Q: What does transition-state theory on optB88-vdW//r2SCAN+rVV10 give for the reaction Ru(tmm)(CO)3 → Ru(tmm)(CO)2* + CO* (Ru(tmm)(CO)3 = tricarbonyl(trimethylenemethane)ruthenium) at a full inhibitor layer of p-toluidine (bound by toluidine → C7H8N* + ½ H2; 4.0 per nm²) on bare copper(111) (1.48 nm² cell, gas at 10 Pa) (remark: not checked against measurements; a surface atom is drawn up, over an unknown barrier; an unconfirmed saddle; the inhibitors move aside, over an unknown barrier; with estimated vibrations)?
A: The Arrhenius activation energy of the reaction from the adsorbed state (250 °C) is 1.78 eV, the log10 of the rate constant of the reaction from the adsorbed state in s⁻¹ (250 °C) is -4.6, the log10 of the reverse rate constant in s⁻¹ (250 °C) is 8.5 and the log10 of the forward rate per site in s⁻¹, ignoring the reverse reaction (250 °C) is -13.6.

Task: estimate the rev-vdW-DF2//r2SCAN+rVV10 result for the reaction Mo(CO)6 → Mo(CO)5* + CO* at a full inhibitor layer of ethanol (bound by EtOH → C2H5O* + ½ H2; 6.7 per nm²) on clean (100)-oriented TiN surface (1.78 nm² cell) (remark: not checked against measurements; from a constrained structure, not a true saddle).
Answer: transition-state energy (relative to the separated reactants) 1.77 eV and shift of the transition-state energy by the inhibitor (inhibited less uninhibited surface, each at its best site) 2.34 eV

Q: What does optB88-vdW//r2SCAN+rVV10 give for the reaction Hf(MeCp)2Me(OMe) → Hf(MeCp)2Me* + OMe* (Hf(MeCp)2Me(OMe) = methoxo(methyl)bis(methylcyclopentadienyl)hafnium) on bare (001) face of TiSi2 in the C54 structure (Strukturbericht notation) (1.57 nm² cell) (remark: not checked against measurements; other bonds change too; the slab has a lower form)?
A: The reaction energy (from the separated reactants to the adsorbed products, with the surface annealed) is -1.98 eV.

Q: What does transition-state theory on optB88-vdW//r2SCAN+rVV10 give for methoxo(methyl)bis(methylcyclopentadienyl)hafnium adsorbed on amorphous HfO2 surface with 6.7 F atoms per nm² (1.19 nm² cell, gas at 10 Pa) (remark: not checked against measurements; one patch of a glass that a learned potential made; the slab has a lower form)?
A: The log10 of the equilibrium fractional coverage by the intact molecule, ignoring reactions (250 °C) is 0.0.